Computed values

Cs$_2$Na$_2$Se$_4$Th (C2/m) by r²SCAN + SOC -> VB spin splitting 0.00 meV, linear spin-splitting coefficient for holes 0.00 eV Å, CB spin splitting 0.00 meV, linear spin-splitting coefficient of the conduction band 0.00 eV Å
AgZr2(PO4)3 (R-3c) by r²SCAN + SOC -> VB spin splitting 0.00 meV, linear spin-splitting coefficient for holes 0.00 eV Å, CB spin splitting 0.00 meV, linear spin-splitting coefficient of the conduction band 0.00 eV Å
AgO$_6$TaW (P-31c) by r²SCAN + SOC -> VB spin splitting 0.00 meV, linear spin-splitting coefficient for holes 0.00 eV Å, CB spin splitting 0.00 meV, linear spin-splitting coefficient of the conduction band 0.00 eV Å
trigonal RbMgAlCl6 (P-31c, #163) by r²SCAN + SOC -> VB spin splitting 0.00 meV, linear spin-splitting coefficient for holes 0.00 eV Å, CB spin splitting 0.00 meV, linear spin-splitting coefficient of the conduction band 0.00 eV Å
AgBaP (P6$_3$/mmc) by r²SCAN + SOC -> VB spin splitting 0.00 meV, linear spin-splitting coefficient for holes 0.00 eV Å, CB spin splitting 0.00 meV, linear spin-splitting coefficient of the conduction band 0.00 eV Å
InS$_3$Si (P-31m) by r²SCAN + SOC -> VB spin splitting 0.00 meV, linear spin-splitting coefficient for holes 0.00 eV Å, CB spin splitting 0.00 meV, linear spin-splitting coefficient of the conduction band 0.00 eV Å
K$_2$SSe$_2$ (Cmc2$_1$) by r²SCAN + SOC -> VB spin splitting 0.00 meV, linear spin-splitting coefficient for holes 0.06 eV Å, CB spin splitting 0.00 meV, linear spin-splitting coefficient of the conduction band 0.24 eV Å
C$_8$H$_{16}$N$_6$S$_2$ (C2/c) by r²SCAN + SOC -> VB spin splitting 0.00 meV, linear spin-splitting coefficient for holes 0.00 eV Å, CB spin splitting 0.00 meV, linear spin-splitting coefficient of the conduction band 0.00 eV Å
ClH$_6$LiN$_2$ (C2/c) by r²SCAN + SOC -> VB spin splitting 0.00 meV, linear spin-splitting coefficient for holes 0.00 eV Å, CB spin splitting 0.00 meV, linear spin-splitting coefficient of the conduction band 0.00 eV Å
Ga$_2$O$_9$P$_2$Rb$_2$ (P-1) by r²SCAN + SOC -> VB spin splitting 0.00 meV, linear spin-splitting coefficient for holes 0.00 eV Å, CB spin splitting 0.00 meV, linear spin-splitting coefficient of the conduction band 0.00 eV Å
GaO$_4$P (P2$_1$) by r²SCAN + SOC -> VB spin splitting 4 meV, CB spin splitting 0.00 meV
AtH$_4$P (P4/nmm) by r²SCAN + SOC -> VB spin splitting 0.00 meV, linear spin-splitting coefficient for holes 0.00 eV Å, CB spin splitting 0.00 meV, linear spin-splitting coefficient of the conduction band 0.00 eV Å